HSE06+BSE predicts that bismuth tantalate in C2/c, #15 has a n_BSE(589 nm) of 2.597.
HSE06 predicts that B5P3AsSb in R3m, #160 (+1.8% shear strain between [1-100] and [0001]) has a calculated lowest direct band-gap energy E_dir of 2.471 eV, an energy difference ΔE with respect to the unstrained lattice of 1.691 meV atom⁻¹ and a τ_shear of 2.271 GPa.